DFT results

Crystal, Space group, System, Theory, Remark, Surface formation energy [J/m²]
intermetallic PdAu6In2, C2/m, "(010)-oriented surface, 4.1 Å film", hybrid DFT (HSE06), doubtful: it includes the strain energy of another functional's geometry, 0.93
LiRuO3, Pnma, "(001) surface, 10.0 Å film", HISS, doubtful: it includes the strain energy of another functional's geometry, 0.06
intermetallic ZrPtPd2, Cmcm, "(001)-oriented surface, 9.2 Å film", EAM (force field), -, 1.69
intermetallic V3W2Al, P4/mmm, "(110)-oriented surface, 8.8 Å film", HISS, doubtful: it includes the strain energy of another functional's geometry, 3.02
NaAsS2, C2/c, "(001)-oriented surface, 8.2 Å film", PET-OMat-S (machine-learned potential), -, 0.11
BaWN3 (barium tungsten nitride), C2/m, "(001)-oriented surface, 12.4 Å film", mBEEF, doubtful: it includes the strain energy of another functional's geometry, 1.01
Hf2Mo3Ge4 (hafnium molybdenum germanide), P21/c, "(100)-oriented surface, 12.8 Å film", HISS, doubtful: it includes the strain energy of another functional's geometry, 1.70
Ca3Pd2Ga3Ge (calcium palladium gallium germanide), P-62m, "(10-10)-oriented surface, 12.6 Å film", PET-OMAD-S (machine-learned potential), -, 0.91
BeCN2, I-4m2, "(100) surface, 5.9 Å film", DFT (PBEsol), -, 0.50
intermetallic TiV2, I4/mmm, "(110)-oriented surface, 10.7 Å film", DFT (r2SCAN), -, 2.37
Zr4GaPN2, P-6m2, "(11-20)-oriented surface, 8.3 Å film", DFT (PBEsol), -, 2.04
intermetallic YZr2Ga, Cmcm, "(110)-oriented surface, 8.3 Å film", DFT (r2SCAN), -, 1.57